Relaxed structures from a DFT study of these cases:
- interstitial C in Al2Sc (Fd-3m)
- interstitial C next to a vacancy of Sc in Al2Sc (Fd-3m)
- off-center C on Al's site in Al2Sc (Fd-3m)

They can include metastable forms and reference structures, such as a clean host or a free molecule. Learned potentials proposed many of the starting structures, and made any amorphous part.

A periodic cell (Al128CSc63), relaxed in r2SCAN:
192
Lattice="0 -15.1148 0 -15.1148 0 0 0 0 -15.1148" pbc="T T T"
Sc -11.331 -15.096 -15.096
Sc -15.1 -11.329 -15.096
Sc -7.571 -11.336 -15.092
Al -6.612 -14.164 -14.161
Al -14.202 -14.143 -14.164
Al -12.296 -12.298 -14.193
Al -4.716 -12.276 -14.167
Al -10.375 -10.371 -14.186
Al -8.492 -8.475 -14.198
Al -0.943 -8.489 -14.165
Al -14.174 -6.6 -14.184
Al -6.607 -6.599 -14.185
Al -12.277 -4.724 -14.175
Al -4.723 -4.716 -14.17
Al -10.384 -2.828 -14.179
Al -2.834 -2.825 -14.169
Al -8.501 -0.934 -14.162
Al -0.946 -0.94 -14.172
Al -2.794 -10.399 -14.134
Sc -13.206 -9.427 -13.287
Sc -1.899 -13.221 -13.219
Sc -5.637 -9.428 -13.237
Sc -9.442 -5.65 -13.231
Sc -1.898 -5.653 -13.234
Sc -13.237 -1.911 -13.237
Sc -5.664 -1.885 -13.226
Sc -9.54 -13.122 -13.048
Al -8.389 -10.322 -12.351
Al -12.343 -14.271 -12.343
Al -4.711 -14.166 -12.276
Al -6.608 -12.28 -12.284
Al -10.377 -8.486 -12.315
Al -2.829 -8.49 -12.276
Al -12.293 -6.633 -12.293
Al -4.729 -6.61 -12.286
Al -14.174 -4.719 -12.287
Al -6.615 -4.726 -12.283
Al -8.498 -2.836 -12.284
Al -0.944 -2.825 -12.282
Al -10.385 -0.935 -12.284
Al -2.823 -0.934 -12.275
Al -14.132 -12.216 -12.229
Al -0.864 -10.332 -12.199
Al -11.661 -11.093 -11.544
Sc -0.032 -7.492 -11.36
Sc -15.091 -15.083 -11.326
Sc -3.777 -11.33 -11.322
Sc -7.579 -7.578 -11.337
Sc -11.337 -3.772 -11.334
Sc -3.78 -3.771 -11.335
Sc -7.522 -0.027 -11.336
C -10.404 -12.196 -10.535
Al -10.354 -14.244 -10.358
Al -2.787 -14.132 -10.4
Al -6.618 -10.384 -10.389
Al -12.389 -8.58 -10.433
Al -4.734 -8.49 -10.387
Al -10.434 -6.67 -10.385
Al -2.848 -6.599 -10.392
Al -8.512 -4.745 -10.397
Al -0.952 -4.713 -10.392
Al -14.176 -2.829 -10.389
Al -6.608 -2.842 -10.389
Al -12.282 -0.939 -10.389
Al -4.704 -0.939 -10.383
Al -8.386 -12.328 -10.349
Al -0.855 -12.19 -10.339
Sc -9.558 -9.614 -9.552
Sc -13.104 -13.204 -9.495
Sc -13.24 -5.667 -9.454
Sc -5.643 -13.236 -9.432
Sc -1.956 -9.423 -9.424
Sc -5.681 -5.674 -9.45
Sc -9.433 -1.913 -9.438
Sc -1.88 -1.881 -9.447
Al -14.256 -8.566 -8.581
Al -8.469 -14.205 -8.467
Al -0.924 -14.153 -8.501
Al -10.368 -12.317 -8.468
Al -2.82 -12.274 -8.491
Al -12.407 -10.372 -8.463
Al -4.73 -10.388 -8.491
Al -6.629 -8.509 -8.506
Al -8.523 -6.641 -8.518
Al -0.962 -6.612 -8.506
Al -10.4 -4.745 -8.509
Al -2.838 -4.718 -8.501
Al -12.286 -2.842 -8.498
Al -4.717 -2.838 -8.503
Al -6.595 -0.958 -8.49
Al -14.165 -0.938 -8.505
Sc -11.348 -7.588 -7.585
Sc -3.792 -7.549 -7.55
Sc -7.561 -3.792 -7.558
Sc -0.004 -3.781 -7.562
Sc -3.768 -0.001 -7.552
Sc -0.016 -11.355 -7.505
Sc -7.538 -11.338 -7.539
Sc -11.333 -0.027 -7.538
Al -10.419 -10.386 -6.659
Al -14.165 -14.175 -6.613
Al -6.6 -14.186 -6.595
Al -12.287 -12.297 -6.636
Al -4.72 -12.286 -6.606
Al -2.843 -10.39 -6.601
Al -8.518 -8.516 -6.63
Al -0.962 -8.501 -6.615
Al -14.169 -6.645 -6.648
Al -6.629 -6.618 -6.62
Al -12.289 -4.739 -6.623
Al -4.729 -4.725 -6.615
Al -10.392 -2.852 -6.612
Al -2.838 -2.835 -6.61
Al -8.493 -0.964 -6.602
Al -0.946 -0.942 -6.618
Sc -9.436 -13.241 -5.657
Sc -1.891 -13.231 -5.659
Sc -13.245 -9.446 -5.655
Sc -5.675 -9.448 -5.666
Sc -9.452 -5.681 -5.679
Sc -1.897 -5.666 -5.671
Sc -13.227 -1.899 -5.668
Sc -5.67 -1.891 -5.667
Al -12.28 -14.18 -4.724
Al -4.718 -14.168 -4.712
Al -14.173 -12.289 -4.722
Al -6.61 -12.284 -4.716
Al -8.507 -10.396 -4.733
Al -0.949 -10.391 -4.716
Al -10.396 -8.508 -4.738
Al -2.836 -8.499 -4.719
Al -12.289 -6.624 -4.736
Al -4.731 -6.616 -4.726
Al -14.177 -4.736 -4.737
Al -6.616 -4.725 -4.725
Al -8.506 -2.843 -4.72
Al -0.942 -2.835 -4.729
Al -10.391 -0.955 -4.718
Al -2.833 -0.945 -4.719
Sc -11.334 -11.344 -3.796
Sc -3.779 -11.335 -3.769
Sc -7.561 -7.558 -3.782
Sc -0.004 -7.559 -3.777
Sc -11.338 -3.784 -3.783
Sc -3.781 -3.777 -3.781
Sc -7.555 -0.004 -3.771
Sc 0 -0.003 -3.773
Al -10.385 -14.178 -2.825
Al -2.835 -14.167 -2.827
Al -8.5 -12.283 -2.826
Al -0.944 -12.28 -2.828
Al -14.172 -10.394 -2.83
Al -6.611 -10.392 -2.831
Al -12.281 -8.501 -2.839
Al -4.721 -8.501 -2.833
Al -10.393 -6.613 -2.847
Al -2.84 -6.606 -2.838
Al -8.506 -4.722 -2.84
Al -0.947 -4.724 -2.84
Al -14.17 -2.837 -2.837
Al -6.614 -2.834 -2.834
Al -12.28 -0.946 -2.831
Al -4.723 -0.943 -2.831
Sc -13.224 -13.23 -1.906
Sc -5.67 -13.223 -1.876
Sc -9.441 -9.447 -1.911
Sc -1.885 -9.445 -1.886
Sc -13.227 -5.667 -1.899
Sc -5.667 -5.66 -1.898
Sc -9.447 -1.885 -1.883
Sc -1.895 -1.889 -1.893
Al -14.172 -8.497 -0.953
Al -6.604 -8.492 -0.953
Al -8.498 -6.605 -0.96
Al -0.95 -6.61 -0.951
Al -10.392 -4.72 -0.952
Al -8.505 -14.161 -0.925
Al -0.946 -14.166 -0.944
Al -10.391 -12.281 -0.935
Al -2.827 -12.273 -0.936
Al -12.279 -10.39 -0.945
Al -4.712 -10.384 -0.934
Al -2.835 -4.716 -0.948
Al -12.281 -2.832 -0.945
Al -4.725 -2.829 -0.943
Al -14.174 -0.942 -0.945
Al -6.616 -0.938 -0.94
Sc -3.773 -15.112 0.001
Sc -11.327 -7.555 -0.007
Sc -3.772 -7.549 -0.003
Sc -7.555 -3.778 -0.004
Sc -0.002 -3.777 -0.006

A periodic cell (Al127CSc64), relaxed in r2SCAN:
192
Lattice="0 -15.1148 0 -15.1148 0 0 0 0 -15.1148" pbc="T T T"
Sc -3.744 -15.095 -15.098
C -14.17 -13.275 -15.065
Sc -15.104 -3.762 -15.096
Sc -7.549 -3.777 -15.111
Al -12.439 -12.393 -14.272
Al -6.613 -14.169 -14.171
Al -4.722 -12.277 -14.168
Al -10.431 -10.42 -14.166
Al -2.847 -10.38 -14.169
Al -8.514 -8.515 -14.176
Al -0.95 -8.486 -14.173
Al -14.168 -6.611 -14.169
Al -6.612 -6.612 -14.171
Al -12.273 -4.728 -14.165
Al -4.714 -4.712 -14.165
Al -10.382 -2.84 -14.166
Al -2.796 -2.797 -14.176
Al -8.5 -0.946 -14.168
Al -0.875 -0.892 -14.11
Sc -9.482 -13.242 -13.245
Sc -1.896 -13.216 -13.221
Sc -13.229 -9.46 -13.238
Sc -5.675 -9.447 -13.228
Sc -9.444 -5.673 -13.225
Sc -1.885 -5.663 -13.222
Sc -13.205 -1.966 -13.176
Sc -5.662 -1.884 -13.222
Al -12.351 -14.231 -12.334
Al -4.725 -14.172 -12.28
Al -14.193 -12.344 -12.341
Al -6.622 -12.285 -12.285
Al -8.516 -10.402 -12.289
Al -0.943 -10.405 -12.301
Al -10.399 -8.512 -12.288
Al -2.834 -8.503 -12.28
Al -12.281 -6.623 -12.281
Al -4.722 -6.612 -12.282
Al -14.169 -4.736 -12.27
Al -6.609 -4.724 -12.278
Al -8.497 -2.835 -12.275
Al -0.942 -2.839 -12.264
Al -10.399 -0.962 -12.28
Al -2.826 -0.946 -12.263
Sc -11.365 -11.351 -11.36
Sc -3.787 -11.336 -11.338
Sc -7.561 -7.562 -11.338
Sc 0 -7.565 -11.343
Sc -11.327 -3.796 -11.325
Sc -3.778 -3.783 -11.331
Sc -7.564 -0.003 -11.341
Sc -0.02 -0.049 -11.259
Al -10.429 -14.164 -10.428
Al -2.843 -14.175 -10.385
Al -8.517 -12.29 -10.406
Al -0.959 -12.296 -10.415
Al -14.168 -10.418 -10.421
Al -6.625 -10.396 -10.396
Al -12.286 -8.514 -10.401
Al -4.73 -8.506 -10.395
Al -10.392 -6.624 -10.391
Al -2.838 -6.618 -10.386
Al -8.501 -4.73 -10.391
Al -0.949 -4.733 -10.386
Al -14.17 -2.853 -10.372
Al -6.613 -2.841 -10.385
Al -12.283 -0.962 -10.386
Al -4.729 -0.951 -10.391
Sc -13.236 -13.244 -9.463
Sc -9.454 -9.455 -9.456
Sc -1.895 -9.456 -9.455
Sc -5.676 -13.23 -9.448
Sc -13.227 -5.678 -9.442
Sc -5.669 -5.672 -9.445
Sc -9.448 -1.895 -9.443
Sc -1.898 -1.901 -9.429
Al -8.512 -14.175 -8.513
Al -0.953 -14.176 -8.498
Al -10.402 -12.289 -8.516
Al -2.837 -12.28 -8.505
Al -12.286 -10.399 -8.515
Al -4.731 -10.396 -8.506
Al -14.176 -8.515 -8.514
Al -6.615 -8.505 -8.504
Al -8.502 -6.617 -8.502
Al -0.946 -6.619 -8.504
Al -10.391 -4.73 -8.498
Al -2.835 -4.727 -8.496
Al -12.276 -2.839 -8.492
Al -4.724 -2.835 -8.495
Al -14.171 -0.956 -8.49
Al -6.616 -0.947 -8.501
Sc -7.562 -11.34 -7.564
Sc -0.002 -11.343 -7.573
Sc -11.337 -7.56 -7.561
Sc -3.78 -7.559 -7.557
Sc -7.557 -3.78 -7.554
Sc -11.34 -0.003 -7.562
Sc -3.782 -0.001 -7.553
Sc -15.113 -3.784 -7.547
Al -14.172 -14.171 -6.615
Al -6.613 -14.17 -6.613
Al -12.283 -12.282 -6.626
Al -4.723 -12.282 -6.612
Al -10.394 -10.393 -6.624
Al -2.841 -10.388 -6.617
Al -8.502 -8.504 -6.617
Al -0.947 -8.502 -6.621
Al -14.17 -6.612 -6.613
Al -6.613 -6.614 -6.612
Al -12.28 -4.722 -6.607
Al -4.724 -4.723 -6.608
Al -10.387 -2.84 -6.607
Al -2.834 -2.834 -6.601
Al -8.503 -0.944 -6.614
Al -0.945 -0.945 -6.603
Sc -9.448 -13.227 -5.676
Sc -1.89 -13.223 -5.674
Sc -13.226 -9.442 -5.681
Sc -5.671 -9.447 -5.67
Sc -9.445 -5.668 -5.666
Sc -1.888 -5.665 -5.665
Sc -13.226 -1.882 -5.66
Sc -5.665 -1.888 -5.664
Al -12.276 -14.168 -4.74
Al -4.711 -14.164 -4.711
Al -14.172 -12.267 -4.746
Al -6.612 -12.282 -4.722
Al -8.503 -10.392 -4.729
Al -0.948 -10.382 -4.738
Al -10.39 -8.498 -4.731
Al -2.835 -8.495 -4.728
Al -12.279 -6.604 -4.724
Al -4.723 -6.608 -4.721
Al -14.164 -4.711 -4.71
Al -6.61 -4.721 -4.72
Al -8.496 -2.831 -4.719
Al -0.94 -2.825 -4.712
Al -10.391 -0.945 -4.723
Al -2.826 -0.938 -4.713
Sc -15.112 -15.102 -3.765
Sc -7.55 -15.112 -3.778
Sc -11.333 -11.324 -3.796
Sc -3.778 -11.332 -3.78
Sc -7.555 -7.556 -3.779
Sc 0.001 -7.544 -3.783
Sc -11.331 -3.77 -3.769
Sc -3.772 -3.769 -3.77
Al -0.962 -12.265 -2.868
Al -14.17 -10.362 -2.864
Al -10.378 -14.171 -2.845
Al -2.794 -14.174 -2.805
Al -8.505 -12.278 -2.836
Al -6.613 -10.388 -2.837
Al -12.277 -8.487 -2.844
Al -4.723 -8.497 -2.833
Al -10.385 -6.608 -2.838
Al -2.832 -6.602 -2.832
Al -8.494 -4.719 -2.829
Al -0.939 -4.71 -2.827
Al -14.173 -2.804 -2.807
Al -6.6 -2.83 -2.83
Al -12.282 -0.924 -2.82
Al -4.709 -0.937 -2.824
Sc -13.229 -13.198 -1.916
Sc -5.656 -13.225 -1.884
Sc -9.447 -9.446 -1.894
Sc -1.893 -9.43 -1.901
Sc -13.223 -5.652 -1.883
Sc -5.663 -5.662 -1.885
Sc -9.438 -1.887 -1.89
Sc -1.86 -1.865 -1.874
Al -12.263 -10.357 -0.961
Al -14.168 -8.48 -0.958
Al -8.503 -14.172 -0.948
Al -10.411 -12.284 -0.946
Al -2.814 -12.28 -0.942
Al -4.721 -10.389 -0.947
Al -6.614 -8.503 -0.944
Al -8.502 -6.613 -0.944
Al -0.943 -6.6 -0.943
Al -10.388 -4.72 -0.945
Al -2.824 -4.71 -0.936
Al -12.267 -2.81 -0.929
Al -4.709 -2.82 -0.935
Al -14.148 -0.884 -0.882
Al -6.604 -0.94 -0.941
Al -0.787 -14.068 -0.832
Sc -15.111 -11.309 -0.028
Sc -7.569 -11.342 0
Sc -11.335 -7.551 -0.002
Sc -3.778 -7.549 0.001
Sc -11.329 -0.004 -0.009

A periodic cell (Al128CSc63), relaxed in r2SCAN:
192
Lattice="0 -15.1148 0 -15.1148 0 0 0 0 -15.1148" pbc="T T T"
Sc -11.367 -15.091 -15.078
Sc -3.773 -15.108 -15.103
Sc -7.564 -11.327 -15.111
Al -12.252 -12.31 -14.283
Al -6.619 -14.158 -14.164
Al -4.713 -12.279 -14.168
Al -2.824 -10.38 -14.185
Al -10.356 -10.346 -14.23
Al -8.479 -8.482 -14.193
Al -0.935 -8.486 -14.176
Al -14.16 -6.606 -14.179
Al -6.606 -6.6 -14.183
Al -12.277 -4.719 -14.178
Al -4.729 -4.721 -14.174
Al -10.393 -2.823 -14.173
Al -2.846 -2.842 -14.174
Al -0.951 -0.976 -14.161
Al -8.516 -0.925 -14.165
Al -14.219 -14.145 -14.063
Sc -1.777 -13.248 -13.167
Sc -9.528 -13.144 -13.157
Sc -13.133 -9.361 -13.236
Sc -5.651 -9.442 -13.238
Sc -1.895 -5.676 -13.229
Sc -9.434 -5.647 -13.237
Sc -13.23 -1.937 -13.226
Sc -5.677 -1.881 -13.224
Al -13.99 -11.824 -12.48
Al -12.394 -14.209 -12.261
Al -4.72 -14.174 -12.283
Al -6.611 -12.278 -12.285
Al -8.463 -10.366 -12.313
Al -0.976 -10.337 -12.265
Al -2.844 -8.488 -12.295
Al -10.353 -8.449 -12.313
Al -12.268 -6.6 -12.287
Al -4.734 -6.608 -12.281
Al -14.173 -4.743 -12.283
Al -6.617 -4.716 -12.285
Al -0.971 -2.903 -12.287
Al -8.508 -2.819 -12.281
Al -2.863 -0.977 -12.28
Al -10.416 -0.937 -12.284
C -14.447 -13.511 -11.735
Sc -7.592 -15.097 -11.338
Sc -3.736 -11.357 -11.348
Sc -7.565 -7.566 -11.346
Sc -15.111 -7.539 -11.335
Sc -11.33 -3.795 -11.336
Sc -3.791 -3.791 -11.333
Sc -0.083 -0.246 -11.238
Al -0.804 -12.386 -10.496
Al -10.419 -14.194 -10.381
Al -2.839 -14.183 -10.379
Al -8.474 -12.302 -10.38
Al -6.615 -10.396 -10.399
Al -14.222 -10.285 -10.366
Al -4.729 -8.508 -10.399
Al -12.291 -8.445 -10.375
Al -10.384 -6.611 -10.394
Al -2.845 -6.618 -10.388
Al -8.501 -4.723 -10.393
Al -0.956 -4.747 -10.383
Al -14.166 -2.902 -10.364
Al -6.621 -2.833 -10.391
Al -12.271 -1.003 -10.377
Al -4.737 -0.948 -10.388
Sc -13.233 -13.207 -9.611
Sc -5.653 -13.231 -9.451
Sc -9.509 -9.51 -9.522
Sc -1.901 -9.423 -9.444
Sc -13.229 -5.661 -9.433
Sc -5.677 -5.674 -9.448
Sc -9.452 -1.899 -9.441
Sc -1.925 -1.936 -9.406
Al -8.505 -14.179 -8.498
Al -0.96 -14.189 -8.481
Al -10.381 -12.301 -8.482
Al -2.794 -12.27 -8.532
Al -12.296 -10.364 -8.486
Al -4.721 -10.398 -8.512
Al -14.166 -8.475 -8.483
Al -6.618 -8.512 -8.514
Al -8.502 -6.623 -8.514
Al -0.954 -6.614 -8.492
Al -10.385 -4.73 -8.495
Al -2.845 -4.732 -8.494
Al -12.278 -2.848 -8.483
Al -4.734 -2.839 -8.496
Al -14.168 -0.977 -8.477
Al -6.618 -0.949 -8.498
Sc -11.346 -15.103 -7.573
Sc -15.093 -11.355 -7.614
Sc -7.566 -11.34 -7.581
Sc -11.331 -7.562 -7.57
Sc -3.781 -7.561 -7.559
Sc -7.557 -3.777 -7.556
Sc -0.007 -3.793 -7.541
Sc -3.784 -0.005 -7.549
Al -14.165 -14.174 -6.625
Al -6.61 -14.17 -6.615
Al -12.288 -12.282 -6.638
Al -4.707 -12.288 -6.629
Al -10.395 -10.392 -6.629
Al -2.829 -10.396 -6.622
Al -8.507 -8.511 -6.634
Al -0.946 -8.505 -6.613
Al -14.179 -6.602 -6.597
Al -6.618 -6.619 -6.619
Al -12.277 -4.726 -6.604
Al -4.731 -4.726 -6.61
Al -10.389 -2.836 -6.607
Al -2.842 -2.839 -6.6
Al -8.504 -0.944 -6.608
Al -0.946 -0.949 -6.596
Sc -9.443 -13.227 -5.669
Sc -1.879 -13.227 -5.673
Sc -13.228 -9.443 -5.669
Sc -5.669 -9.449 -5.679
Sc -9.445 -5.668 -5.674
Sc -1.897 -5.665 -5.66
Sc -13.227 -1.885 -5.664
Sc -5.669 -1.891 -5.661
Al -12.28 -14.168 -4.734
Al -4.717 -14.165 -4.721
Al -14.171 -12.278 -4.742
Al -6.603 -12.277 -4.734
Al -8.495 -10.391 -4.74
Al -0.944 -10.393 -4.734
Al -10.386 -8.495 -4.739
Al -2.834 -8.503 -4.731
Al -12.276 -6.606 -4.726
Al -4.726 -6.614 -4.727
Al -14.168 -4.715 -4.715
Al -6.615 -4.722 -4.725
Al -8.501 -2.827 -4.722
Al -0.945 -2.83 -4.712
Al -10.393 -0.942 -4.721
Al -2.836 -0.943 -4.713
Sc -15.113 -15.109 -3.759
Sc -7.556 -15.11 -3.778
Sc -11.329 -11.328 -3.793
Sc -3.772 -11.335 -3.786
Sc -7.551 -7.554 -3.788
Sc 0.001 -7.551 -3.785
Sc -11.334 -3.77 -3.777
Sc -3.78 -3.773 -3.776
Al -10.39 -14.164 -2.834
Al -2.829 -14.168 -2.822
Al -8.485 -12.283 -2.845
Al -0.94 -12.277 -2.834
Al -14.167 -10.38 -2.849
Al -6.605 -10.388 -2.846
Al -12.275 -8.488 -2.848
Al -4.716 -8.501 -2.841
Al -10.385 -6.604 -2.845
Al -2.832 -6.609 -2.841
Al -8.501 -4.713 -2.838
Al -0.943 -4.716 -2.83
Al -14.173 -2.819 -2.822
Al -6.614 -2.825 -2.835
Al -12.28 -0.936 -2.828
Al -4.725 -0.934 -2.827
Sc -13.222 -13.213 -1.916
Sc -5.662 -13.22 -1.885
Sc -9.429 -9.434 -1.92
Sc -1.886 -9.438 -1.898
Sc -13.223 -5.66 -1.893
Sc -5.664 -5.658 -1.898
Sc -9.45 -1.874 -1.882
Sc -1.893 -1.882 -1.878
Al -10.369 -12.26 -0.965
Al -12.264 -10.37 -0.971
Al -14.161 -8.486 -0.959
Al -6.601 -8.491 -0.959
Al -8.492 -6.599 -0.959
Al -10.388 -4.712 -0.951
Al -8.507 -14.156 -0.935
Al -0.944 -14.158 -0.902
Al -2.827 -12.278 -0.939
Al -4.719 -10.39 -0.948
Al -0.944 -6.606 -0.949
Al -2.838 -4.72 -0.95
Al -12.28 -2.825 -0.943
Al -4.729 -2.828 -0.944
Al -14.163 -0.93 -0.915
Al -6.62 -0.935 -0.938
Sc -15.103 -11.285 -0.047
Sc -11.315 -7.541 -0.012
Sc -3.78 -7.547 -0.01
Sc -7.557 -3.769 -0.005
Sc -0.001 -3.785 -0.004
